Q: What does AM05 give for a neutral vacancy on the Rb sublattice in rubidium rhodium fluoride (Rb₂RhF₆) (P3̄m1, #164) (27-atom cell, μi = μi(pure element)) (remark: doubtful: it includes the strain energy of another functional's geometry)?
A: The E_form is 5.30 eV.

Q: What does PET-OMAD-S (machine-learned potential) give for a neutral vacancy on the Sb sublattice (site 1 of 3) in lanthanum palladium gold antimonide (La₂Pd₃AuSb₄) (P4̄m2, #115) (30-atom cell, μi = μi(pure element)) (remark: doubtful: it relaxed to a cell whose proportions differ from the given one's by over 8%)?
A: The E_form is 0.90 eV.